First-principles data

t-phase Hf0.5Zr0.5O2 (P42/nmc) with 6.25% Co (cation-site basis) and 3.12% compensating O vacancies (O-site basis), stress-free, one quasi-random Hf15Zr15Co2O62 cell
functional: r2SCAN+rVV10
crystal density: 8.095 g cm⁻³
effective polar vibrational mode frequency: 219 cm-1

amorphous Al2O3 with a surface fluorine density of 7.2 nm⁻², surface F atom (bonded to Al; 1.0 Å above the adsorbate-free surface's top heavy atom) beside intact adsorbed BF3, coverage 0.90 per nm²
functional: r2SCAN on r2SCAN+rVV10 geometries
remark: one small patch, and a learned potential made the glass; the surface is metastable, as it has a lower form; a bond of the surface opens
ground-state Bader charge of F: -0.84 e
Bader charge on F in the core-hole state, including the charge of the hole: 0.03 e

adsorbate-free Ir(111), intact adsorbed Si(OEt)4, coverage 0.98 per nm²
functional: r2SCAN on r2SCAN+rVV10 geometries
work function with the adsorbate present: 4.20 eV

gas-phase reaction SiHCl3 + NH3 → SiCl3(NH2) + H2
functional: transition-state theory on CCSD(T)//PBE0-D3(BJ)
remark: not checked against measurements; the barrier from the reactants' complex may be much higher
decadic logarithm of the rate per molecule (s⁻¹) at T = 200 °C with 100 Pa of the co-reactant: -15.6
decadic logarithm of the rate per molecule (s⁻¹) at T = 300 °C with 100 Pa of the co-reactant: -12.4
decadic logarithm of the rate per molecule (s⁻¹) at T = 400 °C with 100 Pa of the co-reactant: -10.2

Ni5Al3 (space group Cmmm), disorder due to antisite defects, long-range order parameter 0.00, where 1 is ordered and 0 random, atoms at rest, averaged over directions
functional: LDA + Kubo-Greenwood on PBEsol geometries
remark: not checked against measurements; a cell changed shape, which a film might not allow
residual electrical resistivity: 60.8 uOhm cm

aqueous cleavage of the Ge-O bond of GeH(GeH3)2-OH (a cluster model of germanium) by H2O2 (keeping its O-O bond), 3 further explicit waters, etchant at 1 mol/L, associative path
functional: r2SCAN-D4/SMD//B3LYP-D4
remark: this method missed its lab check
reactant-complex free energy at 25 °C, referenced to the free reactants: 18.0 kJ/mol
relative Gibbs free energy of TS1 (Ge-O bond forming and 2 H transfers, 25 °C, separated reactants set to zero): 79.3 kJ/mol
ΔGIM relative to the sum of the isolated reactants (adduct intermediate, T = 25 °C): 78.1 kJ/mol
ΔG_TS2 (Ge-O breaking + 2 H transfers, T = 25 °C, relative to the free reactants): 77.8 kJ/mol
Gibbs free energy of the product complex relative to the separated reactants at 25 °C: 10.6 kJ/mol

RuAl (space group Pm-3m), P migration by the interstitial mechanism
functional: RPBE on rescaled r2SCAN geometries
remark: not checked against measurements
migration barrier for 3D diffusion without ZPE correction: 0.34 eV
ZPE-corrected 3D migration barrier (ZPE from r2SCAN): 0.31 eV

a-In-Zn-O (cation ratio In:Zn = 1:5), O atom (bonded to 1 In and 2 Zn; 3.67 Å from the defect) at interstitial H (charge -1; as a hydroxyl; nearest metals Zn at 2.4 Å, Zn at 2.5 Å, In at 2.6 Å, Zn at 2.7 Å and In at 2.9 Å)
functional: HSE06 on r2SCAN geometries
remark: such values missed their lab check; a learned potential made the glass; it may ionize in a larger cell; metals trap two of the electrons, and in HSE06 such forms are almost never as stable as charge +1
oxygen-17 quadrupolar coupling C_Q: 3.93 MHz

H2_ads → 2 H_ads on Rh(111) (preadsorbed acac, 1.3 nm⁻²), 1.57 nm² cell, acac: acetylacetonate
functional: harmonic transition-state theory on rev-vdW-DF2
remark: this method missed its lab check on clean surfaces' barriers
log10 of the site-normalized backward rate constant in s⁻¹ at unit coverages, 300 °C: 8.5
log10 of the reactive sticking coefficient at 300 °C, neglecting site blocking by the layer: 0.0

one additional C atom incorporated in an amorphous Ta36Si14N50 matrix, in one cell, at the highest saddle of the easiest endless path, with nearby atoms N 1.42, Si 1.83, Ta 2.10, Ta 2.11, Ta 2.26 Å away
functional: DFT (r2SCAN)
remark: a learned potential made the glass; no mode is imaginary here, as the unstable one also moves the host
vibration frequency of the softest of the three carbon modes in a static host: 519 cm-1
C vibrational frequency (host atoms fixed, middle of three modes): 613 cm-1
ω_max of the three C vibrational modes in the frozen-host approximation: 919 cm-1

V atom in place of W in an isolated WS2 monolayer (2H polytype) with both in-plane lattice constants expanded by 4%
functional: r2SCAN+rVV10
remark: not checked against measurements
formation energy in the neutral charge state with bulk bcc V and bcc W as references: -0.35 eV

underdense amorphous InGaZnO4 of density 5.53 g/cm³, O atom (bonded to 2 In and 1 Ga; 2.60 Å from the defect) at an O vacancy (charge 0; the missing O was bonded to 1 In, 1 Ga and 1 Zn; nearest metals Ga at 1.5 Å, Zn at 1.7 Å, In at 2.1 Å, Ga at 2.8 Å and Ga at 3.3 Å)
functional: HSE06 on r2SCAN geometries
remark: such values missed their lab check; a learned potential made the glass
oxygen-17 quadrupolar coupling C_Q: 5.93 MHz

the reaction SiCl2I* → SiCl2* + I* on Ni-terminated δ-Ni2Si(100) (axes b < a < c)
functional: RPBE//rev-vdW-DF2
remark: a bond is so stretched that an adsorbate may be little more than its pieces
forward barrier Ea,fwd, referenced to the adsorbed reactant: 0.21 eV

pair of neutral Sc and Kr atoms in vacuum, lowest electronic state found, classical scattering by the repulsive part of the potential, by centre-of-mass energy
functional: scalar-relativistic MP2
remark: not checked against measurements
diffusion cross-section Q⁽¹⁾ at E = 100 eV: 4.35 Å²
diffusion cross-section Q⁽¹⁾ at E = 300 eV: 2.52 Å²
diffusion cross-section Q⁽¹⁾ at E = 1000 eV: 1.23 Å²

beta-Ga2O3, Ca-on-Ga substitution, on the 4i site with 6 O neighbours at a mean 2.00 Å
functional: DD-RSH-CAM
remark: a lower state may be missing; the carriers may be the host's own; a charge may not be stable; the host's gap may be too wide; this method missed its lab check
transition level ε(1+/0) measured from the VBM: 1.34 eV
transition level ε(1+/0) measured down from the CBM: 4.40 eV

LuAlB4 (space group Pbam), r2SCAN structure, axes c < a < b
functional: hybrid DFT (HSE06)
average Fermi velocity: 8.76 ×10⁵ m/s